Computed values

Formula  Space group  System  Functional  Remark  Result  experiment
monoclinic RhNbO4  P2/c  at T = 300 K  r2SCAN meta-GGA  -  a-axis lattice thermal conductivity 12 W/mK; LTC along the b-axis 11 W/mK; lattice thermal conductivity along [001] 20 W/mK  -
CdGa4As4S  R3m  at 600 K  r2SCAN meta-GGA  -  phonon thermal conductivity (κph) 6.9 W/mK; phonon thermal conductivity of the isotopically pure crystal 7.0 W/mK; lattice thermal conductivity of a polycrystal with 100 nm grains 4.3 W/mK; thermal diffusivity α (lattice only) 3.9 mm²/s; volumetric heat capacity at constant volume 1.75 MJ/(m³ K); mode-heat-capacity-weighted average anharmonic linewidth as a percentage of frequency 1.7  -
monoclinic CoMn2Ti2S8  C2/m  at T = 600 K  r2SCAN meta-GGA  metallic, and in good metals electrons carry most of the heat; the lattice part leaves out scattering by electrons, so may be too high  phonon thermal conductivity (κph) 1.5 W/mK; phonon thermal conductivity of the isotopically pure crystal 1.5 W/mK; lattice thermal conductivity of a polycrystal with 100 nm grains 1.3 W/mK; thermal diffusivity α (lattice only) 0.63 mm²/s; volumetric heat capacity at constant volume 2.30 MJ/(m³ K); mode-heat-capacity-weighted average anharmonic linewidth as a percentage of frequency 7.6  -
orthorhombic YBiO3  Pnma  at T = 600 K  r2SCAN meta-GGA  -  a-axis lattice thermal conductivity 2.4 W/mK; LTC along the b-axis 2.4 W/mK; lattice thermal conductivity along [001] 2.7 W/mK  -
trigonal Ba3SeS2  P-3m1  at T = 600 K  r²SCAN+rVV10  -  a-axis lattice thermal conductivity 2.2 W/mK; LTC along the b-axis 2.2 W/mK; lattice thermal conductivity along [001] 2.5 W/mK  -
rhombohedral CsTmS2  R-3m  at T = 300 K  r²SCAN+rVV10  -  phonon thermal conductivity (κph) 4.3 W/mK; phonon thermal conductivity of the isotopically pure crystal 4.3 W/mK; lattice thermal conductivity of a polycrystal with 100 nm grains 3.0 W/mK; thermal diffusivity α (lattice only) 3.0 mm²/s; volumetric heat capacity at constant volume 1.41 MJ/(m³ K); mode-heat-capacity-weighted average anharmonic linewidth as a percentage of frequency 1.7  -
InS  P63/mmc  at 300 K  r²SCAN+rVV10  -  phonon thermal conductivity (κph) 11 W/mK; phonon thermal conductivity of the isotopically pure crystal 11 W/mK; lattice thermal conductivity of a polycrystal with 100 nm grains 5.7 W/mK; thermal diffusivity α (lattice only) 7.7 mm²/s; volumetric heat capacity at constant volume 1.45 MJ/(m³ K); mode-heat-capacity-weighted average anharmonic linewidth as a percentage of frequency 0.67  -
rhombohedral Mg2ScCr3S8  R-3m  at T = 300 K  r2SCAN meta-GGA  -  a-axis lattice thermal conductivity 15 W/mK; LTC along the b-axis 15 W/mK; lattice thermal conductivity along [001] 15 W/mK  -
NaCl-type gallium(III) nitride  -  at T = 300 K  r2SCAN meta-GGA  -  phonon thermal conductivity (κph) 11 W/mK; phonon thermal conductivity of the isotopically pure crystal 11 W/mK; lattice thermal conductivity of a polycrystal with 100 nm grains 7.1 W/mK; thermal diffusivity α (lattice only) 3.1 mm²/s; volumetric heat capacity at constant volume 3.51 MJ/(m³ K); mode-heat-capacity-weighted average anharmonic linewidth as a percentage of frequency 5.9  GaN (wurtzite, P63mc): thermal conductivity = 2.25 W/(cm K) (300 K)
trigonal AgZnRhF6  P-31c  at T = 300 K  r2SCAN meta-GGA  -  phonon thermal conductivity (κph) 1.7 W/mK; phonon thermal conductivity of the isotopically pure crystal 1.7 W/mK; lattice thermal conductivity of a polycrystal with 100 nm grains 1.5 W/mK; thermal diffusivity α (lattice only) 0.69 mm²/s; volumetric heat capacity at constant volume 2.52 MJ/(m³ K); mode-heat-capacity-weighted average anharmonic linewidth as a percentage of frequency 3.6  -
Nowotny–Juza lithium zinc nitride  -  at T = 300 K  r2SCAN meta-GGA  -  phonon thermal conductivity (κph) 16 W/mK; phonon thermal conductivity of the isotopically pure crystal 19 W/mK; lattice thermal conductivity of a polycrystal with 100 nm grains 11 W/mK; thermal diffusivity α (lattice only) 4.8 mm²/s; volumetric heat capacity at constant volume 3.29 MJ/(m³ K); mode-heat-capacity-weighted average anharmonic linewidth as a percentage of frequency 2.1  -
trigonal GeSiTe3  P-31m  at T = 600 K  r²SCAN+rVV10  metallic, and in good metals electrons carry most of the heat; the lattice part leaves out scattering by electrons, so may be too high  a-axis lattice thermal conductivity 1.5 W/mK; LTC along the b-axis 1.5 W/mK; lattice thermal conductivity along [001] 0.54 W/mK  -
orthorhombic LaAgO3  Pbcm  at T = 600 K  r2SCAN meta-GGA  -  phonon thermal conductivity (κph) 3.7 W/mK; phonon thermal conductivity of the isotopically pure crystal 3.7 W/mK; lattice thermal conductivity of a polycrystal with 100 nm grains 2.6 W/mK; thermal diffusivity α (lattice only) 1.4 mm²/s; volumetric heat capacity at constant volume 2.61 MJ/(m³ K); mode-heat-capacity-weighted average anharmonic linewidth as a percentage of frequency 4.0  -
Gd3NCl6  P-1  at 300 K  r2SCAN meta-GGA  -  phonon thermal conductivity (κph) 0.61 W/mK; phonon thermal conductivity of the isotopically pure crystal 0.61 W/mK; lattice thermal conductivity of a polycrystal with 100 nm grains 0.55 W/mK; thermal diffusivity α (lattice only) 0.39 mm²/s; volumetric heat capacity at constant volume 1.57 MJ/(m³ K); mode-heat-capacity-weighted average anharmonic linewidth as a percentage of frequency 6.8  -
triclinic BaV3O8  P-1  at T = 600 K  r²SCAN+U  -  phonon thermal conductivity (κph) 1.6 W/mK; phonon thermal conductivity of the isotopically pure crystal 1.6 W/mK; lattice thermal conductivity of a polycrystal with 100 nm grains 1.5 W/mK; thermal diffusivity α (lattice only) 0.57 mm²/s; volumetric heat capacity at constant volume 2.83 MJ/(m³ K); mode-heat-capacity-weighted average anharmonic linewidth as a percentage of frequency 6.9  -
monoclinic Ba3In2As4  C2/c  at T = 300 K  r²SCAN+rVV10  -  phonon thermal conductivity (κph) 1.1 W/mK; phonon thermal conductivity of the isotopically pure crystal 1.1 W/mK; lattice thermal conductivity of a polycrystal with 100 nm grains 0.82 W/mK; thermal diffusivity α (lattice only) 0.91 mm²/s; volumetric heat capacity at constant volume 1.25 MJ/(m³ K); mode-heat-capacity-weighted average anharmonic linewidth as a percentage of frequency 2.2  -
tetragonal ZnCN2 (zinc cyanamide)  I-42d  at T = 300 K  r2SCAN meta-GGA  -  a-axis lattice thermal conductivity 6.0 W/mK; LTC along the b-axis 6.0 W/mK; lattice thermal conductivity along [001] 7.2 W/mK  -
orthorhombic Ga2GeO5  Pnnm  at T = 300 K  r2SCAN meta-GGA  -  a-axis lattice thermal conductivity 2.4 W/mK; LTC along the b-axis 3.5 W/mK; lattice thermal conductivity along [001] 3.6 W/mK  -
tetragonal SrPdF4  I4/mcm  at T = 600 K  r2SCAN meta-GGA  -  a-axis lattice thermal conductivity 2.4 W/mK; LTC along the b-axis 2.4 W/mK; lattice thermal conductivity along [001] 3.1 W/mK  -
cubic IrAsTe  P213  at T = 600 K  r2SCAN meta-GGA  -  phonon thermal conductivity (κph) 9.6 W/mK; phonon thermal conductivity of the isotopically pure crystal 9.8 W/mK; lattice thermal conductivity of a polycrystal with 100 nm grains 5.9 W/mK; thermal diffusivity α (lattice only) 4.7 mm²/s; volumetric heat capacity at constant volume 2.05 MJ/(m³ K); mode-heat-capacity-weighted average anharmonic linewidth as a percentage of frequency 0.49  -
Ba3Sb2S7  C2/c  at 300 K  r²SCAN+rVV10  -  phonon thermal conductivity (κph) 1.1 W/mK; phonon thermal conductivity of the isotopically pure crystal 1.1 W/mK; lattice thermal conductivity of a polycrystal with 100 nm grains 0.79 W/mK; thermal diffusivity α (lattice only) 0.82 mm²/s; volumetric heat capacity at constant volume 1.34 MJ/(m³ K); mode-heat-capacity-weighted average anharmonic linewidth as a percentage of frequency 2.7  -
rhombohedral CrIrF6  R-3  at T = 600 K  r²SCAN+U  -  phonon thermal conductivity (κph) 7.9 W/mK; phonon thermal conductivity of the isotopically pure crystal 7.9 W/mK; lattice thermal conductivity of a polycrystal with 100 nm grains 6.0 W/mK; thermal diffusivity α (lattice only) 2.4 mm²/s; volumetric heat capacity at constant volume 3.29 MJ/(m³ K); mode-heat-capacity-weighted average anharmonic linewidth as a percentage of frequency 4.0  -
K2Ge(IO3)6  R-3  at 300 K  r2SCAN meta-GGA  -  a-axis lattice thermal conductivity 1.7 W/mK; LTC along the b-axis 1.7 W/mK; lattice thermal conductivity along [001] 1.4 W/mK  -
monoclinic LaEuI4  C2/c  at T = 600 K  r²SCAN+rVV10  -  a-axis lattice thermal conductivity 0.50 W/mK; LTC along the b-axis 0.32 W/mK; lattice thermal conductivity along [001] 0.45 W/mK  -